Task: estimate the optB88-vdW//rev-vdW-DF2 result for the reaction RuF5(g) + 5/2 H2(g) → Ru(s) + 5 HF(g) (remark: this method missed its lab check, putting depositions too far uphill).
Answer: reaction energy (electronic) -4.01 eV, thermodynamic driving force as ΔG of reaction at 200 °C, each gas at 1 bar -4.68 eV, thermodynamic driving force as ΔG of reaction at 300 °C, each gas at 1 bar -4.89 eV and thermodynamic driving force as ΔG of reaction at 400 °C, each gas at 1 bar -5.09 eV

Task: estimate the r²SCAN+rVV10//rev-vdW-DF2 result for the reaction MoO2(acac)2(g) + 1/3 HCOOH(g) → Mo(s) + 11/3 CH3CHO(g) + 3 CO(g) (acac: acetylacetonate) (remark: this method missed its lab check, putting depositions too far uphill).
Answer: reaction energy (electronic) 7.21 eV, thermodynamic driving force as ΔG of reaction at 200 °C, each gas at 1 bar 2.48 eV, thermodynamic driving force as ΔG of reaction at 300 °C, each gas at 1 bar 1.59 eV and thermodynamic driving force as ΔG of reaction at 400 °C, each gas at 1 bar 0.72 eV